With HSE06, we obtain for Ru on Sn's site in rutile SnO2 [P42/mnm] (charge +1, spin 3/2, about D2h symmetry, nucleus: Sn with 6 O at 2.06 to 2.13 Å, 3.74 Å from the atom with the most spin, mean of 4 alike) (remark: the isotropic part lacks core polarization) a Fermi contact term of the ¹¹⁹Sn hyperfine interaction of -9.29 MHz and an A<sub>dip</sub>(¹¹⁹Sn) (A∥ = A<sub>iso</sub> + 2A_dip) of -1.29 MHz.